Computed values

With PBEsol ΔSCF on r2SCAN+rVV10 geometries, we obtain for a C atom (in C6H18N3Sn; bonded to 3 H and N; one of 6 alike) of the adsorbed product of the step Sn(NMe2)4 → Sn(NMe2)3* + NMe2* on clean TiN(100) slab (coverage 0.86 per nm²) (remark: its lab check passed, but had no case like this; the product may have lower forms; the hole is probably overscreened in this small cell) a C 1s BE (vs. EF, one-point calibration to experiment) of 286.15 eV.
With PBEsol ΔSCF on r2SCAN+rVV10 geometries, we obtain for a C atom (bonded to 2 H, C and Ru) of intact adsorbed RuCpEt(CO)2 on surface-hydroxylated m-HfO2(-111) (2.3 OH_t and 2.3 OH_br per nm²) (coverage 0.76 per nm²) (remark: its lab check passed, but had no case like this) a BE(C 1s) relative to E_vac of the surface prior to adsorption (single-line experimental calibration) of 289.26 eV.
With PBEsol ΔSCF on r2SCAN+rVV10 geometries, we obtain for a C atom (in C6H16NSi; bonded to H, 2 C and N; one of 2 alike) of reacted SiH3(NiPr2) (split into C6H16NSi (on Al and N) and H (on Al)) on clean AlN(10-10) slab (coverage 1.08 per nm²) (remark: its lab check passed, but had no case like this; other products may be lower) a BE(C 1s) relative to E_vac of the surface prior to adsorption (single-line experimental calibration) of 291.65 eV.
With HSE06 ΔSCF on r2SCAN+rVV10 geometries, we obtain for a C atom (bonded to 3 H and C; one of 2 alike) of intact adsorbed AlMe2(OiPr) on bare MgO(100) (coverage 0.71 per nm²) (remark: its lab check passed, but had no case like this) a BE(C 1s) relative to E_vac of the surface prior to adsorption (single-line experimental calibration) of 289.30 eV.
With HSE06 ΔSCF on r2SCAN+rVV10 geometries, we obtain for a C atom (in C6H16NSi; bonded to H, N and 2 C; one of 2 alike) of reacted SiH3(NiPr2) (split into C6H16ClNSi (with Cl from the slab, with no bond to the surface) and H (on Ge)) on Si0.5Ge0.5(100)-(2×1), with one Cl on each dimer atom (coverage 0.82 per nm²) (remark: its lab check passed, but had no case like this; one random arrangement of the alloy; other products may be lower) a BE(C 1s) relative to E_vac of the surface prior to adsorption (single-line experimental calibration) of 291.02 eV.
With PBEsol ΔSCF on r2SCAN+rVV10 geometries, we obtain for a C atom (bonded to 3 H and Al; one of 2 alike) of intact adsorbed AlHMe2 on clean NiSi(010) surface (indexed in Pnma with b as the shortest axis) (coverage 0.89 per nm²) (remark: its lab check passed, but had no case like this; the thin slab distorts; the surface is metastable, as it has a lower form; partly dissociated, with a bond stretched by over 18%; at best metastable, as a reacted form is lower) a C 1s BE (vs. EF, one-point calibration to experiment) of 283.28 eV.
With r2SCAN ΔSCF on r2SCAN+rVV10 geometries, we obtain for a C atom (in a molecule with no bond to the surface; bonded to 3 H and N; one of 6 alike) of intact adsorbed HfCp(NMe2)3 on TMS-functionalized α-cristobalite SiO2(101) with 2.4 O-TMS and 2.4 OH per nm² (coverage 0.61 per nm²) (remark: its lab check passed, but had no case like this; one of several forms of this termination) a BE(C 1s) relative to E_vac of the surface prior to adsorption (single-line experimental calibration) of 290.01 eV.
Calculations on a C atom (in CH2O; bonded to H and O, and to W of the surface) of reacted HCOOH (split into CH2O (on W) and O (on W)) on O(2×1)/W(110) with threefold-hollow adsorption at θ_O = 0.5 (coverage 0.88 per nm²) with PBEsol ΔSCF on r2SCAN+rVV10 geometries (remark: its lab check passed, but had no case like this; other products may be lower) yield a C 1s BE (vs. EF, one-point calibration to experiment) of 284.48 eV.
With r2SCAN ΔSCF on r2SCAN+rVV10 geometries, we obtain for a C atom (in C5HF4O2; bonded to 2 C and O) of reacted hexafluoroacetylacetone (enol) (split into C5HF4O2 (on Ti), 2 × F (on Ti) and H (on Ti)) on clean (0001) surface of titanium (coverage 0.84 per nm²) (remark: its lab check passed, but had no case like this; other products may be lower) a C 1s BE (vs. EF, one-point calibration to experiment) of 286.55 eV.
With r2SCAN ΔSCF on r2SCAN+rVV10 geometries, we obtain for a C atom (in a molecule with no bond to the surface; bonded to 2 C and F; one of 2 alike) of intact adsorbed hexafluorobutadiene on amorphous Al2O3 with a surface OH density of 7.2 nm⁻² (coverage 0.90 per nm²) (remark: its lab check passed, but had no case like this; one small patch, and a learned potential made the glass; the surface is metastable, as it has a lower form) a BE(C 1s) relative to E_vac of the surface prior to adsorption (single-line experimental calibration) of 292.76 eV.
With PBEsol ΔSCF on r2SCAN+rVV10 geometries, we obtain for a C atom (bonded to 2 H and 2 C) of intact adsorbed CpH on bare Rh(111) (coverage 1.01 per nm²) (remark: its lab check passed, but had no case like this) a C 1s BE (vs. EF, one-point calibration to experiment) of 284.21 eV.
With r2SCAN ΔSCF on r2SCAN+rVV10 geometries, we obtain for a C atom (in C2H6Si; bonded to 3 H and Si; one of 2 alike) of the adsorbed product of the step SiMe3* → SiMe2* + Me* (earlier: SiMe3(NMe2) dissociates at its bond to NMe2) on bare Pt(111) (coverage 0.94 per nm²) (remark: its lab check passed, but had no case like this; the program warned about the relaxation's electronic state; the product may have lower forms) a C 1s BE (vs. EF, one-point calibration to experiment) of 283.46 eV.
With r2SCAN ΔSCF on r2SCAN+rVV10 geometries, we obtain for a C atom (in C6H14NSi; bonded to 2 H and C, and to Si of the surface; C-C 1.58 Å, C-surface Si 1.88 Å) of reacted SiH3(NiPr2) (split into C6H14NSi (on N and Si), H (on Si) and 2 × H (on N)) on pristine β-Si3N4(0001) (coverage 0.67 per nm²) (remark: its lab check passed, but had no case like this; the surface is metastable, as it has a lower form; other products may be lower) a BE(C 1s) relative to E_vac of the surface prior to adsorption (single-line experimental calibration) of 289.67 eV.
Calculations on a C atom (bonded to N and 2 C; one of 2 alike) of intact adsorbed benzotriazole on clean, distorted cubic TaN(100) surface (coverage 0.65 per nm²) with RPBE ΔSCF on r2SCAN+rVV10 geometries (remark: its lab check passed, but had no case like this; the thin slab distorts; the surface is metastable, as it has a lower form; the slab is probably too thin, so it may be 0.4 eV off) yield a C 1s BE (vs. EF, one-point calibration to experiment) of 285.73 eV.
With r2SCAN ΔSCF on r2SCAN+rVV10 geometries, we obtain for a C atom (bonded to 2 H and 2 C; one of 2 alike) of intact adsorbed Ru(EtCp)2 on bare Ge(100) slab with p(2×2) dimer buckling (coverage 0.78 per nm²) (remark: its lab check passed, but had no case like this; partly dissociated, with a bond stretched by over 18%) a BE(C 1s) relative to E_vac of the surface prior to adsorption (single-line experimental calibration) of 290.13 eV.
With HSE06 ΔSCF on r2SCAN+rVV10 geometries, we obtain for a C atom (in C12H29N3Ta; bonded to 3 H and C; one of 7 alike) of the adsorbed product of the step O-H* + Ta(NtBu)(NEt2)3 → O-Ta(NtBu)(NEt2)2* + HNEt2 on hydroxylated monoclinic ZrO2(-111), with 4.5 bridging OH per nm² (coverage 0.75 per nm²) (remark: its lab check passed, but had no case like this; the product may have lower forms) a BE(C 1s) relative to E_vac of the surface prior to adsorption (single-line experimental calibration) of 289.29 eV.